We ran DFT-HSE06 on Fr₂Ga₂Bi₂O (space group C2/m) and found that its calculated band-gap energy is 0.51 eV.